* TiCu2 (P6/mmm), (10-10) slab, 7.3 Å slab: mTASK electron work function 4.41 eV
* MgSn5 (P-62m), (10-10) slab, 19.7 Å slab: BEEF-vdW electron work function 4.24 eV
* NaNiO2 (sodium nickel oxide) (Pmmn), (100) slab, 7.0 Å slab: r2SCAN meta-GGA electron work function 4.13 eV
* SrAg2GaS4, (100)-cut slab, slab thickness of about 10 Å, surface indexed in the ordered cell: r2SCAN meta-GGA electron work function 6.26 eV
* TaW2Mo (F-43m), (110) slab, 11.2 Å slab: DFT (PBEsol) electron work function 4.74 eV
* Mg2Sc2Zr, (001)-cut slab, thickness ≈ 11 Å, indices referred to the ordered cell, Hg substituted for the outermost Mg: vdW-DF-cx electron work function 2.29 eV
* CoAuSn4 (R-3m), (11-20) surface, 13.4 Å film: r2SCAN meta-GGA electron work function 4.44 eV
* Ir8Rh, (100)-cut slab, ~8 Å thick ({110} of the parent cubic lattice), outermost Ir replaced by Au: HSE06 hybrid DFT electron work function 5.28 eV
* ZrTa2NbN4 (P-6m2), (11-20) slab, 4.5 Å slab: HSE06 hybrid DFT electron work function 4.00 eV
* TaCoTe2 (P21/c), freestanding sheet, 1-layer-thick film: rVV10 electron work function 4.50 eV
* CaScZnGa (F-43m), (110) surface, 7.3 Å film: r2SCAN+SOC electron work function 3.60 eV
* Cu7Al3 (C2/m), (110) slab, 10.7 Å slab: DFT-LDA electron work function 4.78 eV
* Fe4Pt2Pd3 (C2/m), (100) slab, 16.0 Å slab: r2SCAN meta-GGA electron work function 4.42 eV
* Pt3O4 (Pm-3n), (111) surface, 4.8 Å film: r2SCAN meta-GGA electron work function 5.50 eV
* Au2SnBi2 (P21/m), (010) slab, 8.6 Å slab: DFT (PBEsol) electron work function 4.14 eV
* WTi3Mo2C6 (C2/m), (100) slab, 9.2 Å slab: r2SCAN meta-GGA electron work function 3.92 eV
* Mg5Y (P4/mmm), (101) slab, 13.3 Å slab: DFT-LDA electron work function 3.73 eV
* EuC2 (europium dicarbide) (I4/mmm), (100) slab, 3.8 Å slab: SCAN+rVV10 (remark: doubtful) electron work function 3.73 eV
* MgNi2Sb (Fm-3m), (110) slab, 10.8 Å slab: r2SCAN+rVV10 electron work function 4.14 eV
* Co5Pt6Cu (Cmmm), (010) slab, 5.7 Å slab: DFT (PBEsol) electron work function 5.30 eV
* Ir7Rh2 (P-31m), (11-20) slab, 7.0 Å slab: vdW-DF2 electron work function 5.12 eV
* Y4Sc3 (I4/mmm), (100) slab, 8.5 Å slab: HSE06 hybrid DFT electron work function 3.14 eV
* GaSF, Br_S defect in a sheet, 1 out of 12: DFT (PBEsol) (remark: doubtful) electron work function 3.26 eV
* La2Pd6B (R-3m), (0001) surface, 15.4 Å film: r2SCAN meta-GGA electron work function 3.81 eV
* ScNi4As2 (P42/mnm), (001) slab, 7.4 Å slab: HSE06 hybrid DFT electron work function 4.63 eV
* NbPtGe (Pnma), (001) slab, 3.7 Å slab: optB88-vdW electron work function 4.35 eV
* V4AlC2P (P-6m2), (11-20) slab, 5.9 Å slab: DFT (PBEsol) electron work function 4.13 eV
* Mg3WN3 (Cmcm), (001) slab, 11.1 Å slab: r2SCAN+D3(BJ)-ATM+SOC electron work function 3.28 eV
* CrMn2Si (Fm-3m), (110) slab, 9.8 Å slab: DFT (PBEsol) (remark: doubtful) electron work function 4.92 eV
* ordered Hf0.6Zr0.4C (I4/mmm), (110) slab, 9.3 Å slab: r2SCAN meta-GGA electron work function 3.97 eV
* SrMgAl4 (P6/mmm), (10-10) slab, 12.0 Å slab: r2SCAN+SOC electron work function 4.18 eV
* Ti3GaAl2 (C2/m), (100) slab, 8.4 Å slab: DFT (PBEsol) electron work function 4.00 eV